Simulation summary

Formula	Symmetry	Theory	Threshold energy for interband transitions to give ε″ = 1 (most conductive or averaged polarisation) [eV]	Lowest plasmon energy for the most conductive or the average polarisation [eV]
CaTaN2	#166	r²SCAN, for the best-conducting or the mean polarisation	0.62	1.94